Simulation summary

When NaZr2N3 in Immm is calculated with r²SCAN, the ΔHf is -1.57 eV per atom.
We ran r²SCAN on BeS (beryllium sulphide) in R3m and found that its cell volume per atom is 14.4 Å3/atom.
We ran r²SCAN on the He interstitial in Ni2GaGe2 in P-3m1 (remark: in a cell of 15 atoms) and found that its E_bind (single He interstitial) is -1.30 eV and its relaxation volume of one He interstitial is 6.1 Å3.
We ran r²SCAN on NbPd2Pt in I4/mmm and found that its cell volume per atom is 15.4 Å3/atom.
When the (10-10) surface of TaC (tantalum monocarbide) in P63/mmc (slab: large) is calculated with the study of adsorption in BEEF-vdW (on RPBE's structures), the BEEF-vdW ensemble uncertainty in the O adsorption energy is 0.21 eV.
We ran G0W0 from r2SCAN on Ti6Sn4W3MoO32 in P1 and found that its theoretical G₀W₀ quasiparticle band gap is 3.32 eV.
We ran r²SCAN on the (20-23) surface of TiWN2 in P-6m2 and found that its surface formation energy is 2.84 J/m2.
We ran r2SCAN+rVV10 on Zn5Te4Se in P3m1 and found that its calculated density is 5.64 g cm⁻³, its energy relative to competing phases is 23 meV/atom and its cohesive energy is 2.68 eV per atom.
We ran r²SCAN on MnFeOsIr2 in I4mm and found that its shear modulus is 158 GPa and its Young's modulus E is 385 GPa.
When Ba6Hf4O13 in P4/mmm is calculated with r²SCAN, the B0 is 107 GPa.
When BaTa6O16 in Amm2 is calculated with HSE, the ΔHf is -3.00 eV per atom.
When the (01-13) surface of Tb4Zr2N5 in P-3m1 is calculated with r²SCAN, the surface formation energy is 1.28 J/m2.
We ran an estimate of Ce³⁺'s light (r2SCAN+U ΔSCF and a learned potential's force constants) on RbLuO2 in R-3m and found that its estimated Stokes shift for trivalent cerium is 0.32 eV and its estimated spectral width of each of the two luminescence bands of trivalent cerium at 300 K is 246 meV.
When GdScO2 in R-3m is calculated with r²SCAN, the ΔHf is -3.10 eV per atom.
When Y3O4 in P-3m1 is calculated with r2SCAN+rVV10, the calculated density is 4.56 g cm⁻³, the energy relative to competing phases is 210 meV/atom, the cohesive energy is 7.01 eV per atom and the D(EF) is 0.09 per eV per atom.
When NbPt2Zn in I4/mmm is calculated with r²SCAN, the calculated density is 14.82 g cm⁻³, the energy relative to competing phases is 118 meV/atom, the cohesive energy is 5.40 eV per atom and the D(EF) is 0.50 per eV per atom.